We ran DFT (r2SCAN) on the Sc₃InO(100) surface in Pm3̄m, cubic (remark: on the Sc2O side of (100), with the saddle 3.42 eV below the gas) and found that its r2SCAN E_act for surface dissociation of N₂ (gas-phase initial state) is 0.00 eV. We ran HSEsol on Pb₁₁CdSn₄Te₁₆ in Cm, monoclinic and found that its calculated band gap is 0.1 eV. We ran the study of doping limits (r2SCAN+rVV10, against HSE06's band edges) on ReTe2 in P-1 and found that its n-type doping limit (E_CBM − E_F) is -0.45 eV, its p-type doping limit above the VBM is -1.01 eV and its lower of the two doping limits, each measured into the gap from its band edge is -1.01 eV. We ran the study of adsorption in HSE06+D4 (starting from r2SCAN+rVV10's structures) on the BiScS₃(112̄0) surface in R3c, rhombohedral and found that its HSE06-D4 adsorption energy of CO is -0.70 eV. When hexagonal delafossite YCuO₂ is calculated with r2SCAN, averaged at 300 K, over all directions, the ⟨m_h*⟩ is 3.54 m0. When the La₂C₂F(001) surface in C2/m, monoclinic is calculated with DFT (r2SCAN), the vacuum work function is 2.6 eV. When GeS₂ in P2₁/c, monoclinic is calculated with r2SCAN+rVV10, the mass per unit volume is 3.13 g/cm³, the decomposition energy ΔE_d (compound minus competing phases) is 11 meV per atom and the cohesive energy E_c is 3.79 eV atom⁻¹. Experimentally, GeS2 (phase not stated) has a density of 2.94 g/cm³ (287 K) and a cohesive energy of 3.63 eV per atom (heats of formation). When Pd3S4 in R-3m is calculated with r2SCAN+rVV10, the net magnetization is 0.0 Bohr magnetons per atom. We ran r2SCAN+rVV10 on CdZn₃Se₄ in I4̄2m, tetragonal and found that its G is 25 GPa and its E is 66 GPa. When CuGa₅Se₈ in C2, monoclinic is calculated with DFT (r2SCAN), the G is 28 GPa and the E is 70 GPa. When RaCu₂BiSb in P4/nmm, tetragonal is calculated with r2SCAN+rVV10, the mass per unit volume is 9.06 g/cm³, the decomposition energy ΔE_d (compound minus competing phases) is 34 meV per atom, the cohesive energy E_c is 3.48 eV atom⁻¹ and the Fermi-level density of states is 0.33 per eV per atom. We ran DFT (r2SCAN) on Zr₃Rh in I4̄2m, tetragonal and found that its ΔE_f is -0.4 eV atom⁻¹. When Li₄Ca₂MgSi₂N₆ in C2/m, monoclinic is calculated with derived from HSE06, and from the study of self-trapping (r2SCAN+rVV10, with the carrier's self-interaction removed), the calculated E_g − STH level depth is 3.40 eV. When the ScNi₄Zn(100) surface in F4̄3m, cubic (nonmagnetic calculation) is calculated with DFT (r2SCAN), the vacuum work function is 4.6 eV. When Ni₂Co(PO₄)₂ in P2₁, monoclinic is calculated with r2SCAN+U, the G is 57 GPa and the E is 145 GPa. When the La₃Pt₄Zn₇(012) surface in Immm, orthorhombic is calculated with DFT (r2SCAN), the specific surface energy is 1.1 J m-2. We ran hybrid DFT (HSE06) on TaMo₂O₆ in P4₂/mnm, tetragonal (remark: without spin-orbit coupling) and found that its min[E_CB2(k) − E_CB1(k)] for k near the CBM (HSE06, up to 5 eV) is 0.61 eV. When antifluorite Rb₂Te in Fm3̄m, cubic is calculated with hybrid DFT (HSE06), the calculated band gap is 2.7 eV. Experimentally, Rb2Te (phase not stated) has a band gap of 3.3 eV. When MgH₂Se₂O₈ in P2₁/c, monoclinic is calculated with r2SCAN+rVV10, the incompressibility is 37 GPa. When ThSi2 in P6/mmm is calculated with DFT (r2SCAN), the net magnetization is 0.0 Bohr magnetons per atom. When Zr₄O₅N₂ in Cm, monoclinic is calculated with hybrid DFT (HSE06), the calculated band gap is 3.5 eV. We ran DFT (r2SCAN) on Gd₃AlO₆ in Cmc2₁, orthorhombic and found that its mass per unit volume is 7.24 g/cm³, its decomposition energy ΔE_d (compound minus competing phases) is 12 meV per atom and its cohesive energy E_c is 6.91 eV atom⁻¹. We ran DFT (r2SCAN) on La₂Pt₂O₇ in Fd3̄m, cubic and found that its cell volume per atom is 13 Å³/atom. When the YAgSn(112̄1) surface in P6̄2m, hexagonal is calculated with DFT (r2SCAN), the hydrogen adsorption energy calculated with the r²SCAN functional is -0.83 eV, the chlorine adsorption energy calculated with the r²SCAN functional is -2.90 eV and the difference in adsorption energies (H minus Cl) at the r²SCAN level is 2.07 eV.